Within ωB97X-D3(BJ), gaseous Cr(CO)4(NCMe)⁺ (quartet, cation of: (acetonitrile)tetracarbonylchromium) (remark: a ground state's spin is unsure) is found to have a Cr-C distance (center to ligand) of 2.027 Å, a Cr-N distance of 2.128 Å, a smallest C-Cr-C angle of 89 degrees, a largest C-Cr-C angle of 162 degrees and a C-Cr-N angle of 99 degrees.